We ran r2SCAN+rVV10 on a shorted capacitor of polar (Pca21) Hf0.5Zr0.5O2 (111) between Pt(111) electrodes (6 cation planes thick, ordered alloy, fcc Pt strained to fit the film, abrupt single-domain model, polarization counted from cubic fluorite, with 1/2 O removed and 1/2 N added for each outermost cation at its top interface, polarized toward the top interface) (remark: not checked against measurements; an electrode reconstructed) and found that its out-of-plane polarization in the film's middle as a share of the bulk's is 94 %.